Computed values

RPBE//rev-vdW-DF2 gives Si3H8* → SiH3SiH2SiH2* + H* on Ni-precovered, Si-terminated NiSi2(111) (15.6 Ni/nm²) (surface cell area 1.15 nm²) (remark: not checked against measurements; an adsorbate has partly split; it may split as it lands; an adsorbed state may be short-lived) a reaction energy (each species adsorbed separately) of -0.55 eV. rev-vdW-DF2 gives the reaction Hf(N(CH3)2)3(Cp)* + H* → Hf(N(CH3)2)3* + CpH* on Si-terminated HfSi(210) (axes b < c < a) (remark: this method puts whole depositions too far uphill) a reaction energy (each species adsorbed separately) of -0.93 eV. optB88-vdW//rev-vdW-DF2 gives splitting of Al(C2H5)2Cl* into Al(C2H5)Cl* + C2H5* on the mixed aluminum/ruthenium-terminated RuAl(110) surface (remark: this method puts whole depositions too far uphill) a reaction energy (each species adsorbed separately) of -0.06 eV. rev-vdW-DF2 gives the reaction Al(CH3CH(CH2)CH3)(CH3O)* → Al(CH3CH(CH2)CH3)* + CH3O* on Al-terminated D023-ZrAl3(110) (remark: this method puts whole depositions too far uphill) a reaction energy (each species adsorbed separately) of 0.20 eV. optB88-vdW//rev-vdW-DF2 predicts that CF3CO* → CCF3* + O* on Rh(100) (remark: not checked against measurements) has a reaction energy (each species adsorbed separately) of -0.18 eV. r²SCAN+rVV10//rev-vdW-DF2 gives CH4* dissociation to CH3* + H* on the Al/Sc termination of Al3Sc(111), CH3-precovered at 8.6 nm⁻² (surface cell area 1.16 nm²) (remark: not checked against measurements) a reaction energy (each species adsorbed separately) of 0.83 eV. RPBE//rev-vdW-DF2 gives the reaction CH3OH* → CH3* + OH* on Ir(211) precovered with 1.6 (Cp) per nm² (1.82 nm² cell) (remark: not checked against measurements) a reaction energy (each species adsorbed separately) of -1.07 eV. rev-vdW-DF2 predicts that CH2CHCHCH2* dissociation to CH2CHCHCH* + H* on the HfN(100) surface exposing both Hf and N (remark: not checked against measurements) has a reaction energy (each species adsorbed separately) of 0.84 eV. RPBE//rev-vdW-DF2 predicts that the reaction Al(CH3CH(CH2)CH3)Cl* → Al(CH3CH(CH2)CH3)* + Cl* on Al-terminated NiAl(100) (remark: this method puts whole depositions too far uphill) has a reaction energy (each species adsorbed separately) of -0.66 eV. RPBE//rev-vdW-DF2 predicts that the reaction Zr(CH3)* + H* → Zr* + CH4* on Si-terminated ZrSi2(021) (axes c < a < b) (remark: this method puts whole depositions too far uphill) has a reaction energy (each species adsorbed separately) of 0.18 eV. ωB97M-V//r²SCAN+rVV10 predicts that the etch step SF4(g) → F (on 1 Ga) + SF3 (on 1 P) (SF4 breaking its S-F bond) on bare (110) facet of GaP (1.25 nm² surface cell) (remark: not checked against measurements) has a reaction energy (from the separated reactants to the product) of -0.70 eV. rev-vdW-DF2 predicts that the reaction CH3CCHC* → CH2CCHC* + H* on Al-terminated Ni2Al3(10-11) (remark: not checked against measurements) has a reaction energy (each species adsorbed separately) of 0.18 eV. RPBE//r²SCAN+rVV10 predicts that the reaction F* + H* → HF(g) (recombinative desorption) at two neighbouring top atoms (Si-F and Si-H) on otherwise H-terminated Si(111) (1.15 nm² surface cell) (remark: not checked against measurements) has a reaction energy (to the separated products) of 2.96 eV. r²SCAN+rVV10//rev-vdW-DF2 gives the reaction of adsorbed Zn(C2H5)2 with adsorbed WF6 to form adsorbed Zn(C2H5)2F and WF5 on W(110) (remark: this method puts whole depositions too far uphill; an adsorbed state has a lower form, perhaps behind a barrier; an adsorbate has partly split) a reaction energy (each species adsorbed separately) of -1.92 eV. rev-vdW-DF2 on r²SCAN+rVV10 geometries gives the reaction B-N + H2S → B-SH + H-N of one molecule with one B-N bond in sp²-bonded amorphous BN (lowest identified by screening such bonds) (remark: the same calculation in r2SCAN+rVV10 missed its lab check on reaction energies; the glass is a bond-switching model) a reaction energy (from the free gas and the empty glass, negative if favourable) of -2.01 eV. RPBE//rev-vdW-DF2 gives the elementary step SiH2I2* → SiHI2* + H* on TaSi2(10-12) (Si termination) with CH3O pre-adsorbed at 7.9 per nm² (surface cell area 1.53 nm²) (remark: not checked against measurements; the surface itself rearranges; the layer rearranges into a lower form than its reference; an adsorbed state may be short-lived; it may split as it lands; the layer has a lower arrangement that the search missed; the search may have missed a lower arrangement of the layer; may include a further rebuilding of the surface) a reaction energy (each species adsorbed separately) of 1.37 eV. HSE06-D3(BJ)//r²SCAN+rVV10 gives the reaction O-SiH(NMe2)2* + OH → O-SiH(NMe2)(NMeCH2)* + H2O (hydrogen abstraction by a radical; following O-H* + SiH(NMe2)3 → O-SiH(NMe2)2* + HNMe2; the grafted Si is bonded to one O of the surface) on α-cristobalite SiO2(101) surface with 4.9 single silanol groups/nm² (1.63 nm² supercell) (remark: not checked against measurements) a reaction energy (from the separated reactants to the separated products) of -1.10 eV, a reaction energy (from the separated reactants to the adsorbed products, before desorption) of -1.85 eV and a desorption energy of the gaseous product of 0.74 eV. r²SCAN+rVV10//rev-vdW-DF2 gives splitting of chemisorbed SiBr2I into adsorbed SiBr2 and an iodine adatom on Si-terminated Mo5Si3(110) (remark: not checked against measurements) a reaction energy (each species adsorbed separately) of -1.27 eV. r²SCAN+rVV10//rev-vdW-DF2 predicts that the reaction SiFI2* → SiI2* + F* on Mo/Si-terminated tetragonal MoSi2(110) (remark: not checked against measurements) has a reaction energy (each species adsorbed separately) of 0.85 eV. HSE06-D3(BJ)//r²SCAN+rVV10 gives the etch step (*Ge)(*GeH)2Ge• + HF(g) → (*Ge)(*GeH)2GeF + H(g) (the dangling bond taking F from HF) on Ge(110) capped by a monolayer of H, one on each topmost Ge (1.36 nm² surface cell) (remark: not checked against measurements) a reaction energy (from the separated reactants to the separated products) of 1.14 eV. ωB97M-V//r²SCAN+rVV10 with a CCSD(T) cluster correction gives the reaction SiH2(g) → SiH2* (addition to dangling bonds; the Si atom bridges the two sites) at the two atoms of one dimer (bare C and bare C) on diamond(001)-2×1, otherwise covered with H (1.01 nm² surface cell) (remark: not checked against measurements; a structure isn't fully relaxed) a reaction energy (from the separated reactants to the product) of -3.92 eV. rev-vdW-DF2 on r²SCAN+rVV10 geometries gives the reaction Si-N + HCl → Si-Cl + H-N of one molecule with one Si-N bond in Hf2Si2O5N2 (amorphous) (lowest identified by screening such bonds) (remark: the same calculation in r2SCAN+rVV10 missed its lab check on reaction energies; a learned potential made the glass; the search is unsure in glasses with a metal) a reaction energy (from the free gas and the empty glass, negative if favourable) of -0.91 eV. RPBE//r²SCAN+rVV10 predicts that the reaction GaCl2* → GaCl* + Cl* (decomposition of an adsorbed fragment; the group's Cl moves to a surface Al atom that is three or more bonds from its site, and its Ga atom bonds to a surface N atom that is two bonds from its site) at two bonded surface atoms (Al-H and N-GaCl2) on otherwise bare AlN(10-10) surface (1.23 nm² supercell) (remark: not checked against measurements; the initial surface has a lower form; the surface rearranged as it relaxed) has a reaction energy of -0.42 eV. optB88-vdW//rev-vdW-DF2 predicts that the reaction Al(CH3CH(CH2)CH3)2* → Al(CH3CH(CH2)CH3)* + CH3CH(CH2)CH3* on Al/Cu-terminated η2-CuAl(001) (axes b < c < a) (remark: this method puts whole depositions too far uphill) has a reaction energy (each species adsorbed separately) of -0.33 eV. r²SCAN+rVV10//rev-vdW-DF2 gives SiH3CH3* → SiH2CH3* + H* on Co/Si-terminated CoSi(100) with 3.2 Me-amd per nm² (1.56 nm² cell, Me-amd: N,N'-dimethylacetamidinate) (remark: not checked against measurements; it may split as it lands; the layer rearranges into a lower form than its reference; the layer has a lower arrangement that the search missed; the slab's lower magnetic state isn't used) a reaction energy (each species adsorbed separately) of -0.12 eV. HSE06-D3(BJ)//r²SCAN+rVV10 predicts that the etch step (*C)3SiH + H2O2(g) → (*C)2SiH(OH) + *C(OH) (H2O2 breaking the Si-C back bond) on 4H-SiC(0001):H (1 H per top Si) (0.98 nm² surface cell) (remark: not checked against measurements; on the hexagonally stacked one of this polytype's two terraces; other bonds change too) has a reaction energy (from the separated reactants to the product) of -0.29 eV. r²SCAN+rVV10 gives the reaction O-H* + Mg(EtCp)2 → O-Mg(EtCp)* + EtCpH (first ligand exchange) on hydroxylated α-Al2O3(0001) surface bearing 15.3 bridging OH per nm² (1.37 nm² supercell) (remark: not checked against measurements) a reaction energy (from the separated reactants to the separated products) of -1.31 eV, a reaction energy (from the separated reactants to the separated products, at the best site found) of -1.44 eV, a reaction energy (from the separated reactants to the adsorbed products, before desorption) of -1.97 eV and a desorption energy of the gaseous product of 0.66 eV. ωB97M-V//r²SCAN+rVV10 gives the reaction Cl* + H* → HCl(g) (recombinative desorption) at two top atoms that face each other across a trough (Al-Cl and Sb-H) on otherwise adsorbate-free AlSb(110) surface (1.61 nm² surface cell) (remark: not checked against measurements) a reaction energy (to the separated products) of 1.39 eV. HSE06-D3(BJ)//r²SCAN+rVV10 predicts that the reaction Cl* + H* → HCl(g) (recombinative desorption) at two bonded surface atoms (In-Cl and As-H) on otherwise clean InAs(110) (1.57 nm² cell) (remark: not checked against measurements) has a reaction energy (to the separated products) of 1.25 eV, a reaction energy (to the adsorbed products, before desorption) of 0.89 eV and a desorption energy of the gaseous product of 0.36 eV. rev-vdW-DF2 predicts that SiI3OCH3* → SiI2OCH3* + I* on O-precovered, Si-terminated NbSi2(10-12) (11.7 O/nm²) (surface cell area 1.53 nm²) (remark: not checked against measurements; the surface itself rearranges; the layer rearranges into a lower form than its reference; the layer rearranges into a higher form than its reference, and a lower one may exist; the layer has a lower arrangement that the search missed; may include a further rebuilding of the surface) has a reaction energy (each species adsorbed separately) of -1.32 eV. RPBE//rev-vdW-DF2 gives the reaction Co(Me-amd)* + O* → Co* + CH3NC(CH3)(O)NCH3* on Co(0001) (Me-amd: N,N'-dimethylacetamidinate) (remark: this method puts whole depositions too far uphill) a reaction energy (each species adsorbed separately) of 1.48 eV. RPBE//r²SCAN+rVV10 gives the etch step (*Si)GeCl3 → *SiCl + GeCl2(g) (GeCl2 leaving; once the site has reacted with 2 HCl) on Si0.5Ge0.5(100)-(2×1), with one Cl on each dimer atom (at the Ge that starts bonded to Cl at 2.15, Cl at 2.15, Cl at 2.15 and Si at 2.43 Å, whose 2.15 Å bond breaks, whose 2.43 Å bond breaks, 1.22 nm² cell) (remark: r2SCAN+rVV10 missed its lab check on desorption; includes the strain of a crowded layer; may include the relief of strain in an etched pit; one random arrangement of the alloy) a reaction energy (to the separated products) of -1.36 eV and a desorption energy of the gaseous product of -0.28 eV.